First-principles data

According to r2SCAN+D3(BJ), AuPS2 (Cm) has a directional harmonic mean hole mass ⟨1/m$_{h}$*⟩⁻¹ of 0.824 m0.
At the HSE06 hybrid DFT level, ordered Sn$_{0.4}$Si$_{0.3}$Ge$_{0.3}$ (Cm, no. 8) shows a directional harmonic mean hole mass ⟨1/m$_{h}$*⟩⁻¹ of 0.086 m0 and an energy relative to the composition-weighted average of Sn$_{2}$Si$_{3}$ and Sn$_{2}$Ge$_{3}$ in their C2/m forms of 8.130 meV per atom.
At the r2SCAN meta-GGA level, AlPS2TeSe (P1) (1 + 1 superlattice) shows a directional harmonic mean hole mass ⟨1/m$_{h}$*⟩⁻¹ of 0.848 m0 and a highest Γ-point phonon frequency of the simulation cell of 507.4 1/cm.
According to HSEsol, In$_{3}$Ga$_{3}$P$_{5}$Bi (Cm, no. 8) has a directional harmonic mean hole mass ⟨1/m$_{h}$*⟩⁻¹ of 0.144 m0.
At the r2SCAN meta-GGA level, ordered GeS$_{0.5}$Se$_{1.5}$ (C2, no. 5) (remark: doubtful) shows a directional harmonic mean hole mass ⟨1/m$_{h}$*⟩⁻¹ of 0.545 m0.
At the r2SCAN meta-GGA level, LaSbO4 (I41/a) (remark: doubtful) shows a directional harmonic mean hole mass ⟨1/m$_{h}$*⟩⁻¹ of 4.017 m0.
According to rVV10, Sn6SiS8 (F-43m) (remark: doubtful) has a directional harmonic mean hole mass ⟨1/m$_{h}$*⟩⁻¹ of 0.947 m0.
According to r2SCAN meta-GGA, Y2TiMoO8 (No. 82) (remark: doubtful) has a directional harmonic mean hole mass ⟨1/m$_{h}$*⟩⁻¹ of 2.645 m0.
According to MS0, ScAl4N5 (I-4m2) has a directional harmonic mean hole mass ⟨1/m$_{h}$*⟩⁻¹ of 1.327 m0.
At the r2SCAN+D3(BJ) level, RbCsZnO2 (I4mm) (remark: doubtful) shows a directional harmonic mean hole mass ⟨1/m$_{h}$*⟩⁻¹ of 1.942 m0.
At the r2SCAN meta-GGA level, SnGe$_{2}$SiO$_{8}$ (C2/m, no. 12) shows a directional harmonic mean hole mass ⟨1/m$_{h}$*⟩⁻¹ of 1.386 m0, a G$_{VRH}$ of 146.4 GPa, a polycrystalline Young's modulus (Hill) of 367.5 GPa, a Poisson's ratio ν$_{H}$ in the Hill approximation of 0.255 and a polycrystalline longitudinal sound velocity of 8.559 km/s.
According to r2SCAN+D4, SbAs$_{3}$N$_{4}$O$_{4}$ (P1, no. 1) (remark: doubtful) has a directional harmonic mean hole mass ⟨1/m$_{h}$*⟩⁻¹ of 2.269 m0.
According to DFT (PBEsol), ScIn$_{2}$AlN$_{4}$ (R$\bar{3}$m, no. 166) has a directional harmonic mean hole mass ⟨1/m$_{h}$*⟩⁻¹ of 0.575 m0, a G$_{VRH}$ of 117.0 GPa, a polycrystalline Young's modulus (Hill) of 294.7 GPa, an elastic modulus C$_{11}$ of 382.4 GPa and an elastic modulus C$_{12}$ of 131.8 GPa.
According to TASK, InB$_{3}$N$_{4}$ (P$\bar{4}$3m, no. 215) (remark: doubtful) has a directional harmonic mean hole mass ⟨1/m$_{h}$*⟩⁻¹ of 0.890 m0.
At the r2SCAN meta-GGA level, RbLiWO$_{4}$ (I$\bar{4}$, no. 82) (remark: doubtful) shows a directional harmonic mean hole mass ⟨1/m$_{h}$*⟩⁻¹ of 4.598 m0.
According to GLLB-SC, BeZn3S4 (P3m1) has a directional harmonic mean hole mass ⟨1/m$_{h}$*⟩⁻¹ of 0.549 m0.
At the mTASK level, RbAuSe$_{2}$ (P4/mbm, no. 127) shows a directional harmonic mean hole mass ⟨1/m$_{h}$*⟩⁻¹ of 3.728 m0.
At the DFT (PBEsol) level, TlGa$_{3}$Al$_{2}$P$_{6}$ (P3m1, no. 156) shows a directional harmonic mean hole mass ⟨1/m$_{h}$*⟩⁻¹ of 0.287 m0, a G$_{VRH}$ of 43.57 GPa, a polycrystalline Young's modulus (Hill) of 110.4 GPa, an elastic modulus C$_{11}$ of 141.3 GPa and an elastic modulus C$_{12}$ of 52.38 GPa.
At the r2SCAN meta-GGA level, CsKAsH (P3m1, no. 156) shows a directional harmonic mean hole mass ⟨1/m$_{h}$*⟩⁻¹ of 1.672 m0.
At the WC level, SrSn$_{2}$S$_{3}$ (P$\bar{3}$m1, no. 164) shows a directional harmonic mean hole mass ⟨1/m$_{h}$*⟩⁻¹ of 0.230 m0.
According to DFT (PBEsol), Ga5Al3Sb2As6 (Amm2) (remark: doubtful) has a directional harmonic mean hole mass ⟨1/m$_{h}$*⟩⁻¹ of 0.107 m0.
At the TASK level, NaC$_{2}$O$_{2}$ (C2/m, no. 12) (remark: doubtful) shows a directional harmonic mean hole mass ⟨1/m$_{h}$*⟩⁻¹ of 3.251 m0.
At the r2SCAN meta-GGA level, Ca$_{4}$BiTeSBr (I$\bar{4}$m2, no. 119) (remark: doubtful) shows a directional harmonic mean hole mass ⟨1/m$_{h}$*⟩⁻¹ of 0.730 m0.
At the SCAN level, Mg$_{4}$SiGeO$_{8}$ (F$\bar{4}$3m, no. 216) shows a directional harmonic mean hole mass ⟨1/m$_{h}$*⟩⁻¹ of 2.115 m0 and an energy relative to the composition-weighted average of Mg$_{2}$SiO$_{4}$ and Mg$_{2}$GeO$_{4}$ in their Fd$\bar{3}$m forms of 6.204 meV per atom.
According to optB88-vdW, Al$_{2}$Ga$_{2}$SbAs$_{3}$ (Pmm2, no. 25) has a directional harmonic mean hole mass ⟨1/m$_{h}$*⟩⁻¹ of 0.083 m0.
At the SCAN level, LiBiOSe (P4/nmm, no. 129) (remark: doubtful) shows a directional harmonic mean hole mass ⟨1/m$_{h}$*⟩⁻¹ of 0.760 m0.
According to r2SCAN meta-GGA, BaMg$_{3}$Se$_{4}$ (P6$_{3}$/mmc, no. 194) has a directional harmonic mean hole mass ⟨1/m$_{h}$*⟩⁻¹ of 0.389 m0.
According to r2SCAN meta-GGA, CsRbLi$_{2}$BrCl$_{3}$ (Cm, no. 8) (remark: doubtful) has a directional harmonic mean hole mass ⟨1/m$_{h}$*⟩⁻¹ of 2.074 m0.
At the MGGAC level, KInS2 (R3m) (remark: doubtful) shows a directional harmonic mean hole mass ⟨1/m$_{h}$*⟩⁻¹ of 0.881 m0.
At the r2SCAN meta-GGA level, Al5AsSb4 (R3m) shows a directional harmonic mean hole mass ⟨1/m$_{h}$*⟩⁻¹ of 0.219 m0.
According to r2SCAN meta-GGA, Sc2CuAgSe4 (Cm) has a directional harmonic mean hole mass ⟨1/m$_{h}$*⟩⁻¹ of 0.394 m0, a highest Γ-point phonon frequency of the simulation cell of 275.8 1/cm and an energy relative to the composition-weighted average of ScCuSe$_{2}$ and ScAgSe$_{2}$ in their C2/m forms of 27.81 meV per atom.
At the DFT (PBEsol) level, CuNbO$_{3}$ (R$\bar{3}$, no. 148) (remark: doubtful) shows a directional harmonic mean hole mass ⟨1/m$_{h}$*⟩⁻¹ of 3.885 m0.